Simulation summary

crystal  system  method  remark  Frenkel-Kontorova shear soliton energy [eV/nm]  E_DW (tensile wall, FK model) [eV/nm]  Frenkel–Kontorova soliton width for a tensile wall [nm]
bilayer SnSe2 in antiparallel alignment as it slides from the AbC AcB to the AbC BaC configuration  1 GPa out-of-plane compression, bottom-to-top site notation, anions capitalized  rev-vdW-DF2  not checked against measurements; sensitive to the choice of valence shells  0.970  1.571  3.96
pair of identically oriented InSe monolayers undergoing interlayer slip from AbbA BccB to AbbA CaaC stacking  2 GPa out-of-plane compression, bottom-to-top site notation, anions capitalized  LDA  not checked against measurements  0.994  1.664  3.70
bilayer PtS2 in antiparallel alignment as it slides from the AbC AcB to the AbC BaC configuration  8 GPa out-of-plane compression, bottom-to-top site notation, anions capitalized  rev-vdW-DF2  not checked against measurements; sensitive to the choice of valence shells  1.638  2.722  2.73
R-stacked bilayer H-MoTe2 along the AbA BcB → AbA CaC sliding path  strain: +2% biaxial, stacking order: bottom → top, anions: uppercase  r2SCAN+rVV10  not checked against measurements  0.812  1.320  5.40
a parallel bilayer of WSe2 sliding from AbA BcB to AbA CaC stacking  under a vertical pressure of 8 GPa, sites lettered from the bottom, anions in capitals  rev-vdW-DF2  not checked against measurements; sensitive to the choice of valence shells  1.880  2.938  3.19
bilayer HfSe2 in antiparallel alignment as it slides from the AbC AcB to the AbC BaC configuration  strain: -2% biaxial, stacking order: bottom → top, anions: uppercase  r2SCAN+rVV10  not checked against measurements  0.680  1.087  7.62
0°-aligned MoSe2 bilayer undergoing interlayer slip from AbA-BcB to AbA-CaC stacking  strain: +1% biaxial, stacking order: bottom → top, anions: uppercase  r2SCAN+rVV10  not checked against measurements  0.853  1.381  6.30
bilayer ZrSe2 in antiparallel alignment as it slides from the AbC AcB to the AbC BaC configuration  8 GPa out-of-plane compression, bottom-to-top site notation, anions capitalized  LDA  not checked against measurements  1.288  2.026  3.28
bilayer SnS2 in antiparallel alignment as it slides from the AbC AcB to the AbC BaC configuration  strain: +4% biaxial, stacking order: bottom → top, anions: uppercase  rev-vdW-DF2  not checked against measurements; sensitive to the choice of valence shells  0.754  1.194  4.32
a bilayer of α-In2Se3 (fourfold side down) on α-In2Se3 (fourfold side up) sliding from AcBbA BcCaB to AcBbA CaAbC stacking  at -2% biaxial strain, sites lettered from the bottom, anions in capitals  rev-vdW-DF2  not checked against measurements; a layer's own planes slip at some shifts, so it may keep its form only by symmetry; sensitive to the choice of valence shells  0.597  1.123  6.82
bilayer PtSe2 in antiparallel alignment as it slides from the AbC AcB to the AbC BaC configuration  strain: +2% biaxial, stacking order: bottom → top, anions: uppercase  rev-vdW-DF2  not checked against measurements; sensitive to the choice of valence shells  0.968  1.555  4.35
parallel-oriented BN bilayer during a lateral shift of its top layer from Ab Bc to Ab Ca stacking  8 GPa out-of-plane compression, bottom-to-top site notation, anions capitalized  rev-vdW-DF2  not checked against measurements; sensitive to the choice of valence shells  1.253  2.007  6.22
0°-aligned MoS2 bilayer undergoing interlayer slip from AbA-BcB to AbA-CaC stacking  0.5 GPa out-of-plane compression, bottom-to-top site notation, anions capitalized  LDA  not checked against measurements  1.200  1.932  5.18
bilayer of α-In2Se3-type Ga2Se3 (fourfold side down) on α-In2Se3-type Ga2Se3 (fourfold side up) sliding from AcBbA BcCaB to AcBbA CaAbC stacking  stacking listed bottom to top, anions in uppercase  LDA  not checked against measurements  0.686  1.249  7.33
0°-aligned WS2 bilayer undergoing interlayer slip from AbA-BcB to AbA-CaC stacking  0.5 GPa out-of-plane compression, bottom-to-top site notation, anions capitalized  optB86b-vdW  not checked against measurements; sensitive to the choice of valence shells  1.062  1.688  6.26
bilayer of α-In2Se3-type In2S3 (fourfold side down) on α-In2Se3-type In2S3 (fourfold side up) sliding from AcBbA BcCaB to AcBbA CaAbC stacking  stacking listed bottom to top, anions in uppercase  rev-vdW-DF2  not checked against measurements; a layer's own planes slip at some shifts, so it may keep its form only by symmetry; sensitive to the choice of valence shells  0.703  1.241  6.33